Computed values

## Au1 In3 Pt2 Sc3 in P-62m
r2SCAN results
principal component of the electric field gradient at the platinum site: 38.1 ×10²¹ V/m²
(Vxx − Vyy)/Vzz at the Pt site: 0.00

## MnPtZn2 in I4/mmm
r2SCAN results
principal component of the electric field gradient at the platinum site: -6.83 ×10²¹ V/m²
(Vxx − Vyy)/Vzz at the Pt site: 0.23

## Au1 La3 N1 in Ima2
r2SCAN+rVV10 results
principal component of the electric field gradient at the gold site: -5.52 ×10²¹ V/m²
(Vxx − Vyy)/Vzz at the Au site: 0.39
Au quadrupolar coupling magnitude: 73.0 MHz
highest Au NQR frequency: 37.4 MHz

## Ga2 Ge4 Ir4 Sr1 in I-42m
r2SCAN results
principal component of the electric field gradient at the iridium site: -14.9 ×10²¹ V/m²
(Vxx − Vyy)/Vzz at the Ir site: 0.25

## Au1 O8 Rb1 Se2 in C2/m
r2SCAN results
principal component of the electric field gradient at the gold site: -5.32 ×10²¹ V/m²
(Vxx − Vyy)/Vzz at the Au site: 0.25

## NiRhPdPt in I-4m2
r2SCAN results
principal component of the electric field gradient at the palladium site: 0.72 ×10²¹ V/m²
Pd quadrupolar coupling magnitude: 11.5 MHz
highest Pd NQR frequency: 3.46 MHz
principal component of the electric field gradient at the platinum site: -0.71 ×10²¹ V/m²
(Vxx − Vyy)/Vzz at the Pt site: 0.00

## Ag1 Au1 Ca1 Ga2 in Imm2
r2SCAN results
principal component of the electric field gradient at the gold site: 16.6 ×10²¹ V/m²
(Vxx − Vyy)/Vzz at the Au site: 0.59
Au quadrupolar coupling magnitude: 220 MHz
highest Au NQR frequency: 116 MHz

## C1 Ir1 Ru2 Y1 in P4/mmm
r2SCAN results
principal component of the electric field gradient at the ruthenium site: 3.09 ×10²¹ V/m²
(Vxx − Vyy)/Vzz at the Ru site: 0.01
Ru quadrupolar coupling magnitude: 34.3 MHz

## Zr3Rh2AuAl3 in P-62m
r2SCAN results
principal component of the electric field gradient at the gold site: 26.5 ×10²¹ V/m²
(Vxx − Vyy)/Vzz at the Au site: 0.00
Au quadrupolar coupling magnitude: 350 MHz
highest Au NQR frequency: 175 MHz

## BaPtAuSn2 in P4/nmm
r2SCAN results
principal component of the electric field gradient at the platinum site: -1.48 ×10²¹ V/m²
(Vxx − Vyy)/Vzz at the Pt site: 0.00

## Cu1 Hg2 In1 S4 in Pmn21
r2SCAN results
principal component of the electric field gradient at the mercury site: -4.73 ×10²¹ V/m²
(Vxx − Vyy)/Vzz at the Hg site: 0.55

## Ba4 Ge1 In1 in P-1
r2SCAN results
principal component of the electric field gradient at the indium site: -6.19 ×10²¹ V/m²
(Vxx − Vyy)/Vzz at the In site: 0.88
In quadrupolar coupling magnitude: 116 MHz
highest In NQR frequency: 18.0 MHz
principal component of the electric field gradient at the germanium site: 11.7 ×10²¹ V/m²
(Vxx − Vyy)/Vzz at the Ge site: 0.31

## Ir2 Nb1 Ni4 Ta1 in Amm2
r2SCAN results
principal component of the electric field gradient at the iridium site: 15.5 ×10²¹ V/m²
(Vxx − Vyy)/Vzz at the Ir site: 0.19
Ir quadrupolar coupling magnitude: 306 MHz
highest Ir NQR frequency: 154 MHz

## Au1 La8 Pt5 in I-4
r2SCAN results
principal component of the electric field gradient at the gold site: -13.1 ×10²¹ V/m²
(Vxx − Vyy)/Vzz at the Au site: 0.00
Au quadrupolar coupling magnitude: 174 MHz
highest Au NQR frequency: 86.8 MHz

## Mg5 Ni1 Pt4 in P4/mmm
r2SCAN results
principal component of the electric field gradient at the nickel site: 0.11 ×10²¹ V/m²
Ni quadrupolar coupling magnitude: 0.426 MHz
highest Ni NQR frequency: 0.213 MHz

## Ga2 Ni3 Pt2 in C2/m
r2SCAN results
principal component of the electric field gradient at the platinum site: -9.03 ×10²¹ V/m²
(Vxx − Vyy)/Vzz at the Pt site: 0.93

## Pd6 Pt1 W1 in Amm2
r2SCAN results
principal component of the electric field gradient at the platinum site: 6.93 ×10²¹ V/m²
(Vxx − Vyy)/Vzz at the Pt site: 0.94

## Cu1 La3 Pt1 in P-1
r2SCAN results
principal component of the electric field gradient at the platinum site: -33.0 ×10²¹ V/m²
(Vxx − Vyy)/Vzz at the Pt site: 0.43

## Ga1 La1 Pt1 Zn2 in Imm2
r2SCAN results
principal component of the electric field gradient at the platinum site: 7.94 ×10²¹ V/m²
(Vxx − Vyy)/Vzz at the Pt site: 0.67

## SrAu2Sb in Cmcm
r2SCAN results
principal component of the electric field gradient at the gold site: 11.9 ×10²¹ V/m²
(Vxx − Vyy)/Vzz at the Au site: 0.99

## Al1 Pt1 Sc1 Si1 in C2/m
r2SCAN results
principal component of the electric field gradient at the platinum site: 13.1 ×10²¹ V/m²
(Vxx − Vyy)/Vzz at the Pt site: 0.06

## Ir1 Pd1 Ti1 Zn1 in I-4m2
r2SCAN results
principal component of the electric field gradient at the iridium site: 6.26 ×10²¹ V/m²
(Vxx − Vyy)/Vzz at the Ir site: 0.00

## Sc4AuCSb in Cmcm
r2SCAN results
principal component of the electric field gradient at the gold site: 38.3 ×10²¹ V/m²
(Vxx − Vyy)/Vzz at the Au site: 0.39
Au quadrupolar coupling magnitude: 506 MHz
highest Au NQR frequency: 260 MHz

## Hf2 In3 Ir2 Zr1 in Amm2
r2SCAN results
principal component of the electric field gradient at the hafnium site: 29.5 ×10²¹ V/m²
Hf quadrupolar coupling magnitude: 2403 MHz
highest Hf NQR frequency: 511 MHz